- Eu2PBr in R-3m: PBEsol+SOC net moment 3.45 μB/atom
- Cu2GeTe3 in Cm: DFT (LDA) density of states within about 0.4 eV of the Fermi level 0.268 states/eV per atom
- BaCuCrAs2 in I-4m2, (100) surface, 8.1 Å film: DFT-PBEsol density of states within about 0.2 eV of the Fermi level 0.409 states/eV per atom, spin polarisation near the Fermi level 92.51 %, largest spin moment on one atom 2.959 μB
- In5GaSe3S3 in Cm: rVV10 (remark: without LO-TO splitting) top optical phonon 282 cm-1
- CeAl2Ge2 (11-20) in P-3m1, slab thickness = 6.4 Å: DFT-PBEsol net moment 0.19 μB/atom
- Nb3CN2 (010) in P21, slab thickness = 15.6 Å: r2SCAN+D3(BJ) surface energy 2.96 J/m2
- Sc3Zr in C2/m, neutral N interstitial, in the scandium-rich limit, using a cell of 32 atoms: OFR2 (remark: doubtful: it includes the strain energy of another functional's geometry) defect formation energy -3.95 eV
- NaYCoWO6 in P21, neutral missing Y atom, cell size N_atoms = 40: DFT (LDA) computed gap between filled and empty levels 0.000 eV